DFT results

At the RPBE + transition-state theory with r²SCAN vibrations level, adsorbed atomic Nb on Al-terminated Al₃Nb(110) (D0_22 structure) (bulk-truncated surface, most stable termination) (remark: the same calculation in r2SCAN missed its lab check on pure metals' adatoms; its lowest form is Nb on Al's site plus Al adatom; uses lower magnetic states in which it wasn't relaxed) shows a log10 of the defect's own diffusion coefficient in cm²/s at 300 °C (along [-110]) of -11.9, a log10 of the surface mass-transport diffusivity δD in cm³/s at 100 °C (along [-110], stoichiometric crystal) of -49.2, a log10 of the surface mass-transport diffusivity δD in cm³/s at 300 °C (along [-110], stoichiometric crystal) of -35.3 and a log10 of the surface mass-transport diffusivity δD in cm³/s at 400 °C (along [-110], stoichiometric crystal) of -31.4.

According to RPBE + transition-state theory with r²SCAN vibrations, an adsorbed La atom on Si-terminated LaSi₂(112) (ThSi₂ type) (bulk-truncated surface, most stable termination) (remark: the same calculation in r2SCAN missed its lab check on pure metals' adatoms; uses lower magnetic states in which it wasn't relaxed; this ideal face wouldn't be stable in equilibrium) has a log10 of the defect's own diffusion coefficient in cm²/s at 300 °C (across [-110]) of -11.1, a log10 of the surface mass-transport diffusivity δD in cm³/s at 100 °C (across [-110], stoichiometric crystal) of -61.5, a log10 of the surface mass-transport diffusivity δD in cm³/s at 300 °C (across [-110], stoichiometric crystal) of -43.1 and a log10 of the surface mass-transport diffusivity δD in cm³/s at 400 °C (across [-110], stoichiometric crystal) of -38.0.